Calculated properties

When a neutral O vacancy (2-fold site) in KLaTi2O6 (C2/m) (30-atom cell) is calculated with HSE06 hybrid DFT, the mean outward relaxation of the nearest neighbours around the defect is 0.263 Å and the maximum displacement of a host atom from its unrelaxed position is 0.510 Å. We ran r2SCAN meta-GGA on the point defect V_Ta^0 in Ta2Pd9Ga (P4/mmm) (24-atom cell) and found that its mean outward relaxation of the nearest neighbours around the defect is 0.003 Å and its maximum displacement of a host atom from its unrelaxed position is 0.210 Å. When a neutral Co vacancy in Ta4FeCo (I422) (24-atom cell) is calculated with r2SCAN meta-GGA, the mean outward relaxation of the nearest neighbours around the defect is -0.012 Å and the maximum displacement of a host atom from its unrelaxed position is 0.024 Å. When a neutral Sc vacancy in Sc2HfN2 (R-3m) (35-atom cell) is calculated with r2SCAN meta-GGA, the mean outward relaxation of the nearest neighbours around the defect is 0.094 Å and the maximum displacement of a host atom from its unrelaxed position is 0.094 Å. When the point defect Ga_P^0 in Ga3NP2 (Imm2) (30-atom cell) is calculated with r2SCAN meta-GGA, the mean outward relaxation of the nearest neighbours around the defect is 0.053 Å and the maximum displacement of a host atom from its unrelaxed position is 0.226 Å. When the point defect V_Na^0 (next to 3 S and 3 Se) in ordered NaNbSe1.5S0.5 (P3m1) (32-atom cell) is calculated with r2SCAN meta-GGA, the mean outward relaxation of the nearest neighbours around the defect is 0.008 Å and the maximum displacement of a host atom from its unrelaxed position is 0.028 Å. We ran r2SCAN meta-GGA on the point defect V_Ba^0 (site 2 of 2) in Ba6S5Te (C2/m) (36-atom cell) and found that its mean outward relaxation of the nearest neighbours around the defect is 0.147 Å and its maximum displacement of a host atom from its unrelaxed position is 0.338 Å. When the point defect V_Ge^0 in BaAg2GeS4 (I222) (32-atom cell) is calculated with r2SCAN meta-GGA, the mean outward relaxation of the nearest neighbours around the defect is -0.024 Å and the maximum displacement of a host atom from its unrelaxed position is 2.335 Å. When the point defect V_Pd^0 in ZrPd2Ag (P4/mmm) (32-atom cell) is calculated with r2SCAN meta-GGA, the mean outward relaxation of the nearest neighbours around the defect is -0.055 Å and the maximum displacement of a host atom from its unrelaxed position is 0.139 Å. We ran r2SCAN meta-GGA on the point defect V_N^0 (2-fold site) in RbLaSiC4N8 (I-4) (30-atom cell) and found that its mean outward relaxation of the nearest neighbours around the defect is -0.316 Å and its maximum displacement of a host atom from its unrelaxed position is 0.686 Å. We ran r2SCAN meta-GGA on the point defect V_As^0 (site 2 of 4) in ordered Ga0.75Al0.25As0.875Sb0.125 (Pmm2) (32-atom cell) and found that its mean outward relaxation of the nearest neighbours around the defect is -0.240 Å and its maximum displacement of a host atom from its unrelaxed position is 0.310 Å. When a neutral Nb vacancy (site 1 of 2) in Nb2GaC (R3m) (28-atom cell) is calculated with r2SCAN meta-GGA, the mean outward relaxation of the nearest neighbours around the defect is 0.015 Å and the maximum displacement of a host atom from its unrelaxed position is 0.114 Å. When a neutral Nb vacancy (site 1 of 3) in TaNb3P4 (Cm) (24-atom cell) is calculated with r2SCAN meta-GGA, the mean outward relaxation of the nearest neighbours around the defect is -0.013 Å and the maximum displacement of a host atom from its unrelaxed position is 0.070 Å. When the point defect V_O^0 in RuTlTeO6 (P312) (27-atom cell) is calculated with DFT (PBEsol), the mean outward relaxation of the nearest neighbours around the defect is -0.057 Å and the maximum displacement of a host atom from its unrelaxed position is 0.236 Å. When the point defect Mg_Pt^0 (site 3 of 5) in Mg3ScPt12 (P4/mmm) (32-atom cell) is calculated with r2SCAN meta-GGA, the mean outward relaxation of the nearest neighbours around the defect is -0.010 Å and the maximum displacement of a host atom from its unrelaxed position is 0.032 Å. We ran r2SCAN meta-GGA on the point defect V_Ta^0 in Ta2NbO6 (P42/mnm) (36-atom cell) and found that its mean outward relaxation of the nearest neighbours around the defect is 0.163 Å and its maximum displacement of a host atom from its unrelaxed position is 0.383 Å. We ran r2SCAN meta-GGA on the point defect V_Ta^0 (next to 5 Pd and 9 Ta) in Ta3Pd2 (I4/mmm) (25-atom cell) and found that its mean outward relaxation of the nearest neighbours around the defect is -0.048 Å and its maximum displacement of a host atom from its unrelaxed position is 0.242 Å. We ran DFT (PBEsol) on the point defect V_Sn^0 (12-fold site) in ScCu5Sn2 (P4/mmm) (32-atom cell) and found that its mean outward relaxation of the nearest neighbours around the defect is 0.028 Å and its maximum displacement of a host atom from its unrelaxed position is 0.466 Å. We ran r2SCAN meta-GGA on the point defect V_Si^0 in ScMnRuSi2 (I-4m2) (25-atom cell) and found that its mean outward relaxation of the nearest neighbours around the defect is -0.132 Å and its maximum displacement of a host atom from its unrelaxed position is 0.206 Å. When the point defect V_Sn^0 (9-fold site) in Y3NiSn5 (P31m) (27-atom cell) is calculated with r2SCAN meta-GGA, the mean outward relaxation of the nearest neighbours around the defect is -0.107 Å and the maximum displacement of a host atom from its unrelaxed position is 0.284 Å. We ran r2SCAN meta-GGA on the point defect V_Ag^0 (14-fold site) in LaAg6Al2 (P4/mmm) (36-atom cell) and found that its mean outward relaxation of the nearest neighbours around the defect is -0.037 Å and its maximum displacement of a host atom from its unrelaxed position is 0.090 Å. We ran r2SCAN meta-GGA on a neutral Ga-on-Sb antisite in GaGe2Sb (I-42d) (32-atom cell) and found that its mean outward relaxation of the nearest neighbours around the defect is -0.176 Å and its maximum displacement of a host atom from its unrelaxed position is 0.176 Å. When the point defect V_Ti^0 in Ti6Ru7Al16 (Fm-3m) (29-atom cell) is calculated with r2SCAN meta-GGA, the mean outward relaxation of the nearest neighbours around the defect is -0.137 Å and the maximum displacement of a host atom from its unrelaxed position is 0.422 Å. When a neutral Zr vacancy (3-fold site) in Zr8N2O (C2/m) (33-atom cell) is calculated with r2SCAN meta-GGA, the mean outward relaxation of the nearest neighbours around the defect is 0.165 Å and the maximum displacement of a host atom from its unrelaxed position is 0.208 Å. We ran r2SCAN meta-GGA on the point defect V_Te^0 in lutetium sesquitelluride (R-3) (30-atom cell) and found that its mean outward relaxation of the nearest neighbours around the defect is -0.108 Å and its maximum displacement of a host atom from its unrelaxed position is 0.205 Å. When the point defect V_Ca^0 in CaNi4Sb2 (P42/mnm) (28-atom cell) is calculated with r2SCAN meta-GGA, the mean outward relaxation of the nearest neighbours around the defect is -0.045 Å and the maximum displacement of a host atom from its unrelaxed position is 0.324 Å. When a neutral K-on-Rb antisite (site 2 of 2) in ordered Rb0.8K0.2F (Immm) (cell size N_atoms = 30) is calculated with HSE06 hybrid DFT, the mean outward relaxation of the nearest neighbours around the defect is -0.074 Å and the maximum displacement of a host atom from its unrelaxed position is 0.079 Å. We ran r2SCAN meta-GGA on a neutral Ni vacancy (site 4 of 4) in TiNi9Sb2 (P4/mmm) (48-atom cell) and found that its mean outward relaxation of the nearest neighbours around the defect is -0.015 Å and its maximum displacement of a host atom from its unrelaxed position is 0.108 Å. We ran r2SCAN meta-GGA on the point defect V_Si^0 (site 9 of 14) in ordered Sn0.0625Ge0.0625Si0.875 (R3m) (48-atom cell) and found that its mean outward relaxation of the nearest neighbours around the defect is -0.552 Å and its maximum displacement of a host atom from its unrelaxed position is 1.822 Å. When the point defect V_S^0 (site 2 of 5) in ordered GaSe0.375S0.625 (P1) (32-atom cell) is calculated with r2SCAN+D3(BJ), the mean outward relaxation of the nearest neighbours around the defect is -0.108 Å and the maximum displacement of a host atom from its unrelaxed position is 0.278 Å. We ran r2SCAN meta-GGA on a neutral Ga-on-Al antisite (site 4 of 4) in InGa2Al5N8 (Pmm2) (32-atom cell) and found that its mean outward relaxation of the nearest neighbours around the defect is 0.037 Å and its maximum displacement of a host atom from its unrelaxed position is 0.043 Å. When the point defect Ti_Al^0 in TiAlN (I-4m2) (30-atom cell) is calculated with r2SCAN meta-GGA, the mean outward relaxation of the nearest neighbours around the defect is 0.074 Å and the maximum displacement of a host atom from its unrelaxed position is 0.161 Å.